{"formula": "amorphous InGaZnO_x (In/Ga/Zn molar ratio 2/3/1)", "case": "O atom (bonded to 1 In and 2 Ga; 2.82 Å from the defect) at an O vacancy holding one H (charge -1; as H on metal; the missing O was bonded to 2 In, 1 Ga and 1 Zn; nearest metals In at 1.5 Å, In at 1.8 Å, In at 2.6 Å, In at 2.8 Å and Ga at 3.4 Å)", "xc": "r²SCAN", "remark": "not checked against measurements; a learned potential made the glass; metals trap two of the electrons, and in HSE06 such forms are almost never as stable as charge +1; without the cell's charged background, about 0.2 eV higher per unit of positive charge; with the core hole its sign may differ", "initial-state chemical shift of the O 1s binding energy from its mean in the defect-free film [eV]": 0.08, "defect-induced initial-state shift in the O 1s binding energy of the same atom [eV]": 0.12}
{"formula": "AlAs", "sg": "F-43m", "case": "γ-line for a rigid shift of 1/6[11-2] on the (111) plane, in the glide set, under 3% compressive strain along the plane's normal, counting the work against that constant stress", "xc": "PBEsol on r2SCAN geometries", "remark": "not checked against measurements", "unstable stacking-fault energy, relaxed only along the normal [mJ/m²]": 1423, "γ-surface energy at the full slip vector, atoms relaxed only perpendicular to the slip plane [mJ/m²]": 29.1}
{"formula": "gaseous PbCl⁺", "case": "singlet, cation of: lead monochloride", "xc": "ωB97X-D3(BJ)", "net atomic charge of lead in the Hirshfeld scheme [e]": 1.09, "net atomic charge of chlorine in the Hirshfeld scheme [e]": -0.09}
{"formula": "HF* → F* + H* on F-precovered Rh(111) (13.9 F atoms/nm²)", "case": "1.01 nm² cell", "xc": "rev-vdW-DF2", "remark": "this method missed its lab check on clean surfaces' barriers; an adsorbed atom has sunk below the surface; the products may have a lower form, or attract; the top lies below the separated reactants or products", "reverse activation barrier from the separately adsorbed products [eV]": -0.07}
{"formula": "(C_O + F) near the a-SiO2/a-InGaZnO4 interface (model 2)", "case": "2.0 Å into the amorphous InGaZnO4 from interface 1", "xc": "HSE06", "remark": "one site in one model; includes a wider rearrangement of the stack; an unsure charge correction; not checked against measurements", "Eb (positive if bound) vs. interstitial F 7.0 Å into amorphous InGaZnO4, EF at the valence band maximum of amorphous InGaZnO4 [eV]": -2.78, "EB, positive when bound, relative to interstitial F 7.0 Å deep in amorphous InGaZnO4, EF at the centre of the amorphous InGaZnO4 gap [eV]": 0.30, "binding energy of F relative to interstitial F at 7.0 Å into the amorphous InGaZnO4, positive for bound, EF at the a-InGaZnO4 CBM [eV]": 0.30}
{"formula": "wurtzite Al0.67Sc0.33N(0001) film sandwiched between Ti-terminated TiN(111) electrodes under short-circuit conditions", "case": "12 cation planes thick, ordered alloy with zigzag chains of the rarer cation, rock-salt TiN strained to fit the film, abrupt single-domain model, planes counted from the interface that the polarization points away from", "xc": "r2SCAN+rVV10", "remark": "not checked against measurements; the electrode is strained by up to 5.6%", "average atoms-in-molecules (AIM) charge per cation in cation layer 7 [e]": 2.23, "average atoms-in-molecules (AIM) charge per cation in cation layer 8 [e]": 2.23, "average atoms-in-molecules (AIM) charge per cation in cation layer 9 [e]": 2.23, "average atoms-in-molecules (AIM) charge per cation in cation layer 10 [e]": 2.23, "average atoms-in-molecules (AIM) charge per cation in cation layer 11 [e]": 2.22, "average atoms-in-molecules (AIM) charge per cation in cation layer 12 [e]": 1.75}
{"formula": "the gas-phase dissociative ionization e⁻ + AlMeI2 → AlMeI + I⁺ + 2 e⁻", "xc": "B2GP-PLYP-D3(BJ)//ωB97X-D3(BJ)", "remark": "not checked against measurements", "thermochemical threshold at 0 K [eV]": 13.80}
{"formula": "In-Ga-O in the amorphous phase (In:Ga at. ratio 1:2)", "case": "Ga atom (bonded to 4 O; to 5 O without the defect; 2.51 Å from the defect) at interstitial H (charge -1; as a hydroxyl; nearest metals Ga at 2.5 Å, In at 2.6 Å, Ga at 2.7 Å, In at 2.7 Å and In at 3.5 Å)", "xc": "r²SCAN", "remark": "not checked against measurements; a learned potential made the glass; metals trap two of the electrons, and in HSE06 such forms are almost never as stable as charge +1; includes a lasting rearrangement of the glass; without the cell's charged background, about 0.2 eV higher per unit of positive charge; with the core hole its sign may differ", "initial-state chemical shift of the Ga 1s binding energy from its mean in the defect-free film [eV]": -0.11, "defect-induced initial-state shift in the Ga 1s binding energy of the same atom [eV]": 0.11}
{"formula": "CH3NC(CH3)NCH* + O* -> CH3NC(CH3)NC* + OH* on Ru (10-15)", "xc": "optB88-vdW//rev-vdW-DF2", "remark": "not checked against measurements", "ΔEr (each adsorbed species calculated separately) [eV]": -0.04}
{"formula": "SiFClI → SiClI + F (gas phase)", "xc": "CCSD(T)//ωB97X-D3(BJ)", "remark": "not checked against measurements", "energy required to break the bond at T = 0 K [eV]": 4.67}
{"formula": "NH2/NH-terminated amorphous Si3N4 (4.3 NH2/nm², 4.3 NH/nm²)", "case": "reaction [C2H3O2]* + HfCp(OMe)3 → OMe* + [C2H3O2]Hf(C5H5)(OMe)2 (HfCp(OMe)3 = (cyclopentadienyl)trimethoxohafnium) at a full inhibitor layer of acetic acid (bound by AcOH + NH2* → C2H3O2* + NH3; 4.3 per nm²), 1.16 nm² cell", "xc": "HSE06-D3(BJ)//r2SCAN+rVV10", "remark": "not checked against measurements; its edge-sharing tetrahedra may be unusually reactive; one patch of a glass that a learned potential made; the slab has a lower form", "reaction energy from the separated reactants to the separated products [eV]": -0.28}
{"formula": "CsCl-type IrAl(110) under a thin melt-quenched SiC layer", "case": "layer of 43 atoms per nm², mean of 2 samples, 101 Å² surface cell", "xc": "PBEsol with spin–orbit coupling + Boltzmann transport", "remark": "the same calculation in r2SCAN missed its lab check on pure metals; a learned potential made the layer; a wider cell would probably scatter more", "diffuse scattering fraction 1 - p (0 for specular scattering)": 0.352, "surface-scattering contribution to the resistivity–thickness product per surface, thick-film limit, averaged over current directions [μΩ cm nm]": 15.25, "dρ/d(1/t) per surface in the thick-film limit, J ∥ [001] [μΩ cm nm]": 11.21, "dρ/d(1/t) per surface in the thick-film limit, J ∥ [1-10] [μΩ cm nm]": 19.17}